Task: estimate the spin-polarised G0W0@HSE06 result for hollandite-type manganese(IV) oxide.
Answer: onset of empty d states above E$_{C}$ in HSE06-based G0W0 0.00 eV

Task: estimate the spin-polarised G0W0@HSE06 result for CaO$_{2}$V (space group R$\bar{3}$m, No. 166).
Answer: onset of empty d states above E$_{C}$ in HSE06-based G0W0 0.24 eV

Q: What does spin-polarised G0W0@HSE06 give for chromous orthosilicate (space group Fddd, No. 70)?
A: The onset of empty d states above E$_{C}$ in HSE06-based G0W0 is 0.58 eV.

Task: estimate the spin-polarised G0W0@HSE06 result for CuNi$_{9}$O$_{10}$ (space group P$\bar{1}$, No. 2).
Answer: onset of empty d states above E$_{C}$ in HSE06-based G0W0 0.00 eV

Task: estimate the spin-polarised G0W0@HSE06 result for Ni$_{4}$O$_{8}$Sr (space group R$\bar{3}$m, No. 166).
Answer: onset of empty d states above E$_{C}$ in HSE06-based G0W0 0.00 eV

Task: estimate the spin-polarised G0W0@HSE06 result for O$_{4}$PtV (space group I4$_{1}$md, No. 109).
Answer: onset of empty d states above E$_{C}$ in HSE06-based G0W0 0.00 eV

Q: What does spin-polarised G0W0@HSE06 give for RbV4O8 (space group C2/m) (start: HSE06)?
A: The onset of empty d states above E$_{C}$ in HSE06-based G0W0 is 0.00 eV.

Q: What does spin-polarised G0W0@HSE06 give for wolframite-type manganese(II) molybdate?
A: The onset of empty d states above E$_{C}$ in HSE06-based G0W0 is 0.00 eV.

Q: What does spin-polarised G0W0@HSE06 give for O$_{8}$Ti$_{3}$V (space group C222, No. 21)?
A: The onset of empty d states above E$_{C}$ in HSE06-based G0W0 is 0.00 eV.